Crystal & Symmetry & Method & Remark & Calculated energy gap [eV] \\
\hline
Ba16CuAl6NbSb8S40 & P1 & HSEsol & - & 1.68 \\
AlHf2TaO8 & P2 & HSE06 & - & 5.16 \\
CdInF3 & P4/nmm & HSE06 & - & 1.32 \\
BiMg2ScO6 & R3 & HSE06 & - & 3.56 \\
cubic Fe3Co4Ga & Im-3m & r2SCAN & - & 0.00 \\
triclinic Al7Sb2Te8 & P1 & r2SCAN+rVV10 & - & 2.07 \\
RbIn3As2Te2 & I-4m2 & r2SCAN+rVV10 & - & 0.55 \\
triclinic MgHg4SeS4 & P1 & r2SCAN+rVV10 & - & 0.44 \\
triclinic Nb3VO6(SO4)4 & P-1 & HSE06 & - & 4.16 \\
trigonal SrIr2As2 & P3_221 & r2SCANh & - & 0.60 \\
cubic Cs2Mo3Te4 & Pm-3m & HSE06 & - & 1.28 \\
YBi2Mn3O11 & Pn-3 & r2SCAN & - & 0.00 \\
Mg6TiO8 & Cmcm & HSE06 & - & 5.37 \\
triclinic Er8AuAl7O24 & P-1 & r2SCAN0 & 4f levels left out & 3.58 \\
triclinic CsBiO(SO4) & P-1 & r2SCAN & - & 4.26 \\
Zr3Se & P42/n & r2SCAN & - & 0.00 \\